## 2H-MoSe2 (P63/mmc) with 6.25% of the Se atoms replaced by S (2.0×10²¹ cm⁻³), bulk layered structure, periodically repeated neutral impurities, r2SCAN+rVV10 lattice of the pure host, spin-orbit coupling not included
r2SCAN on r2SCAN+rVV10 geometries results
remark: not checked against measurements
conduction band velocity normalized to the undoped band's at the level one electron per dopant would reach (corrected for the dopant array's band folding): 0.99
fraction of spectral weight remaining in the unfolded conduction band at the one-electron-per-dopant filling level: 98 %
S-projected weight of the conduction band at the EF expected for one electron per dopant: 1.3 %
percentage contribution of the replaced atom to the undoped conduction band, at the level it would fill to if each dopant gave one electron: 1.0 %

## cubic SrTiO3 (Pm-3m) doped with Y on 6.25% of the Sr sites (1.0×10²¹ cm⁻³), without spin-orbit coupling, periodic arrangement of neutral dopant atoms, undoped bulk r2SCAN cell dimensions
DFT-r2SCAN results
remark: not checked against measurements; forms that distort the whole host were lower
v_doped/v_undoped (band velocity at the Fermi surface, supercell folding corrected): 0.98
Fermi-surface spectral weight of the unfolded band: 99 %
projection of the band onto Y atoms at the Fermi surface: 0.3 %
fraction of the band on the replaced host atom prior to doping, at the Fermi surface: 0.1 %

## BP (F-43m) with Sn replacing 1.56% of the B atoms (6.7×10²⁰ cm⁻³), without spin-orbit coupling, periodic arrangement of neutral dopant atoms, undoped bulk r2SCAN cell dimensions
HSE06 on r2SCAN geometries results
remark: not checked against measurements
v_doped/v_undoped (band velocity at the Fermi surface, supercell folding corrected): 1
Fermi-surface spectral weight of the unfolded band: 87 %
projection of the band onto Sn atoms at the Fermi surface: 4.5 %
fraction of the band on the replaced host atom prior to doping, at the Fermi surface: 0.6 %

## thallium-doped diamond (Fd-3m, 1.56% of C sites substituted, 2.8×10²¹ cm⁻³), without spin-orbit coupling, periodic arrangement of neutral dopant atoms, undoped bulk r2SCAN cell dimensions
DFT-r2SCAN results
remark: not checked against measurements
normalised unfolded VB group velocity vs. the undoped VB, at the one-hole-per-dopant Fermi level: 0.79
retained spectral weight of the unfolded valence band at the energy corresponding to one hole per dopant: 61 %
Tl character of the VB at the one-hole-per-dopant Fermi level: 2.8 %
pristine-crystal projected weight of the VB on the substituted atom at the level one hole per dopant would reach: 1.6 %

## rutile GeO2 (P42/mnm) with Hf/(Hf+Ge) = 6.25% (2.2×10²¹ cm⁻³), without spin-orbit coupling, periodic arrangement of neutral dopant atoms, undoped bulk r2SCAN cell dimensions
HSE06 on r2SCAN geometries results
remark: not checked against measurements
conduction band velocity normalized to the undoped band's at the level one electron per dopant would reach (corrected for the dopant array's band folding): 0.97
fraction of spectral weight remaining in the unfolded conduction band at the one-electron-per-dopant filling level: 90 %
Hf-projected weight of the conduction band at the EF expected for one electron per dopant: 1.4 %
percentage contribution of the replaced atom to the undoped conduction band, at the level it would fill to if each dopant gave one electron: 3.4 %

## GaP (space group F-43m) doped with Sn to 1.5×10²¹ cm⁻³ (6.25% substitution of Ga), without spin-orbit coupling, periodic arrangement of neutral dopant atoms, undoped bulk r2SCAN cell dimensions
TASK on r2SCAN geometries results
remark: not checked against measurements; the mass is rough, as the band is strongly mixed
v_doped/v_undoped (band velocity at the Fermi surface, supercell folding corrected): 0.97

## Zn2SnO4 (P4122) with H at 1.56% of the O positions and a dopant density of 7.7×10^20 cm^-3, neutral dopants in a periodic supercell, site with 3 Zn and 1 Sn neighbours, lattice fixed at the undoped host's r2SCAN values, site symmetry 1, without spin-orbit coupling
TASK on r2SCAN geometries results
remark: not checked against measurements
v_doped/v_undoped (band velocity at the Fermi surface, supercell folding corrected): 0.80
Fermi-surface spectral weight of the unfolded band: 81 %
projection of the band onto H atoms at the Fermi surface: 0.7 %
fraction of the band on the replaced host atom prior to doping, at the Fermi surface: 0.8 %

## GaAs (F-43m) with Sb replacing 3.12% of the As atoms (6.9×10²⁰ cm⁻³), without spin-orbit coupling, periodic arrangement of neutral dopant atoms, undoped bulk r2SCAN cell dimensions
TASK on r2SCAN geometries results
remark: not checked against measurements
conduction band velocity normalized to the undoped band's at the level one electron per dopant would reach (corrected for the dopant array's band folding): 1
fraction of spectral weight remaining in the unfolded conduction band at the one-electron-per-dopant filling level: 97 %
Sb-projected weight of the conduction band at the EF expected for one electron per dopant: 0.9 %
percentage contribution of the replaced atom to the undoped conduction band, at the level it would fill to if each dopant gave one electron: 1.2 %

## γ-polytype InSe (R3m) where Sn occupies 3.12% of the In sites, dopant density 5.3 × 10²⁰ cm⁻³, bulk layered crystal, periodic array of neutral dopants, site beside 3 Se and 1 In (in its layer's upper half, along z), at the undoped r2SCAN+rVV10 lattice, site symmetry m, no spin-orbit coupling
TASK on r2SCAN+rVV10 geometries results
remark: not checked against measurements; another form is close in energy, and other methods may prefer it
conduction band velocity normalized to the undoped band's at the level one electron per dopant would reach (corrected for the dopant array's band folding): 0.96
fraction of spectral weight remaining in the unfolded conduction band at the one-electron-per-dopant filling level: 95 %
Sn-projected weight of the conduction band at the EF expected for one electron per dopant: 4.3 %
percentage contribution of the replaced atom to the undoped conduction band, at the level it would fill to if each dopant gave one electron: 1.3 %

## C2/m β-Ga2O3 with 8.33% Ta-for-Ga substitution (3.2×10²¹ dopants per cm³), neutral dopant in a periodic supercell, site coordinated by 6 O, undoped r2SCAN lattice parameters, Cs site symmetry, without SOC
HSE06 on r2SCAN geometries results
remark: not checked against measurements; dopant states pin the Fermi level, so the carrier count is an estimate
band velocity relative to the undoped band's (corrected for the array's band folding, conduction band, at the level that 0.5 electrons per dopant would reach): 0.99
spectral weight kept by the unfolded band (conduction band, at the level that 0.5 electrons per dopant would reach): 90 %
share of the band on Ta (conduction band, at the level that 0.5 electrons per dopant would reach): 4.9 %
share of the band on the replaced atom before doping (conduction band, at the level that 0.5 electrons per dopant would reach): 4.2 %

## GaSb (F-43m) with C replacing 1.56% of the Sb atoms (2.7×10²⁰ cm⁻³), non-SOC calculation, ordered array of charge-neutral dopants, undoped r2SCAN+rVV10 cell parameters
TASK on r2SCAN geometries results
remark: not checked against measurements
v_doped/v_undoped (band velocity at the Fermi surface, supercell folding corrected): 0.98
Fermi-surface spectral weight of the unfolded band: 97 %
projection of the band onto C atoms at the Fermi surface: 0.5 %
fraction of the band on the replaced host atom prior to doping, at the Fermi surface: 1.2 %

## phosphorus-doped 2H-MoSe2 (P63/mmc) at a doping level of 6.7×10²⁰ atoms/cm³ (2.08% Se-site substitution), bulk layered structure, periodically repeated neutral impurities, r2SCAN+rVV10 lattice of the pure host, spin-orbit coupling not included
HSE06 on r2SCAN+rVV10 geometries results
remark: not checked against measurements
v_doped/v_undoped (band velocity at the Fermi surface, supercell folding corrected): 1
Fermi-surface spectral weight of the unfolded band: 71 %
projection of the band onto P atoms at the Fermi surface: 6.7 %
fraction of the band on the replaced host atom prior to doping, at the Fermi surface: 0.5 %